Ga1 N1, manganese-arsenic pair (Mn_Ga–As_N), charge +2, spin 1, about C3v symmetry, nucleus: N with 1 Mn at 1.81 Å and 3 Ga at 2.01 to 2.03 Å, 1.81 Å from the atom with the most spin, mean of 3 alike by r2SCAN on HSE06 geometries => quadrupole coupling eQVzz/h of ¹⁴N 0.51 MHz, net spin on the atom (in its Voronoi cell) -0.035 electrons
cubic BN, vacancy-silicon pair (V_B–Si_B), charge +1, spin 3/2, about Cs symmetry, nucleus: N with 3 B at 1.53 Å, with the most spin by r2SCAN on HSE06 geometries => quadrupole coupling eQVzz/h of ¹⁴N 2.65 MHz, net spin on the atom (in its Voronoi cell) 0.680 electrons
Al1 N1, vacancy-silicon pair (V_Al–Si_Al), charge -1, spin 1/2, about C1 symmetry, nucleus: N with 4 Al at 1.89 to 1.90 Å, 2.9 Å from the atom with the most spin by r2SCAN on HSE06 geometries => quadrupole coupling eQVzz/h of ¹⁴N 0.07 MHz, net spin on the atom (in its Voronoi cell) 0.035 electrons